Sc5Sb4S(1 0 0) in I4/mmm, 8.1 Å thin film by HSEsol -> density of states within about 0.2 eV of the Fermi level 0.308 states/eV per atom
CsSiP2O7F in P21, Sn substituting for P (site 2 of 2), 1 in 8 by DD-RSH-CAM (remark: doubtful) -> computed widest gap near the Fermi level 6.548 eV
Li2CaMgCl6 in R3, Cu substituting for Ca, 1 in 4 by PBEsol -> net spin moment of the cell 1 μB, largest spin moment on one atom 0.536 μB
NiCuAl4(10-10) in P-3m1, 9.8 Å thin film by r2SCAN -> work function 4.18 eV